Formula; Space group; System; Method; Remark; Energy of formation [eV/atom]; experiment
BaO4; C2/c; -; LAK; doubtful: it includes the strain energy of another functional's geometry; -1.20; -
tetragonal AuAlGeSe4; I-4; -; PBEsol; -; -0.38; -
trigonal Ni2Co4Al3; P-3m1; -; PBEsol; -; -0.23; -
tetragonal Y4CGe2; I4/mmm; -; HSE06; doubtful: it includes the strain energy of another functional's geometry; -0.82; -
cubic Ir2ZnGa; Fm-3m; -; PBEsol; -; -0.34; -
CsGdS2; P63/mmc; -; r2SCAN; -; -2.11; -
trigonal TaMo2O8; P-3m1; -; LAK; doubtful: it includes the strain energy of another functional's geometry; -2.48; -
orthorhombic ordered Ba0.25Ca0.75S; Cmmm; P-1 order; HSE06; -; -2.24; -
cubic YCuO3; Pm-3m; -; PBEsol; -; -1.94; -
monoclinic Lu6P2SbAs3; Cm; -; PBEsol+SOC; doubtful: it includes the strain energy of another functional's geometry; -1.41; -
CoRuBr6; C2/m; -; r²SCAN+rVV10; -; -0.62; -
monoclinic Mn2GeBr6; C2/m; -; r²SCAN+rVV10; -; -1.21; -
tetragonal NaCu2VS4; P-42m; -; HSE06; -; -0.86; -
triclinic MnAu2Ag6; P-1; -; r2SCAN; doubtful: it includes the strain energy of another functional's geometry; -0.05; -
monoclinic PbSn2ZnS4; P2/m; -; r2SCAN; -; -0.45; -
trigonal Al3B5N5As3; P3m1; -; SevenNet-l3i5 (machine-learned potential); doubtful: it includes the strain energy of another functional's geometry; -0.10; -
monoclinic PbSnCdSe3; P21/m; -; SevenNet-0 (machine-learned potential); -; -0.48; -
2H-zinc selenide; -; -; RPA@r²SCAN; -; -0.90; ZnSe (F-43m): formation enthalpy -163 kJ/mol
rhombohedral Fe6GaSi; R-3m; -; PET-OMat-S (machine-learned potential); -; -0.19; -
tetragonal ordered V3Al0.5Ga0.5; P-4m2; -; PBEsol; -; -0.17; -
orthorhombic ZrIrSi; Pnma; -; PET-OMAD-S (machine-learned potential); -; -1.17; -
trigonal In2Hf3N4; P-3m1; -; HSE06; -; -0.54; -
tetragonal Pb4SnSeTe4; I4/mmm; -; SCAN+rVV10; -; -0.35; -
triclinic Hg3GeO4; P1; -; r²SCAN+rVV10; doubtful: it includes the strain energy of another functional's geometry; -0.88; -
C5H5N3Te; P-1; -; r²SCAN+D3(BJ); -; 0.06; -
tetragonal YCuZnAl2; I4mm; -; PET-OMat-S (machine-learned potential); -; -0.44; -
orthorhombic Sr2ZnSb2; Cmc21; -; vdW-DF-cx; -; -0.90; -
orthorhombic Pb2ZnSnS4; Pmm2; -; LDA; doubtful: it includes the strain energy of another functional's geometry; -0.50; -
Hf3TiFe8; R3m; -; PET-OMat-S (machine-learned potential); -; -0.31; -
monoclinic KNaZn3O4; Cm; -; PBEsol; -; -1.45; -
ZrSiS4; I41/a; -; HSE06; -; -1.02; -
RbCuAlF6; P312; -; rev-vdW-DF2; doubtful: it includes the strain energy of another functional's geometry; -2.83; -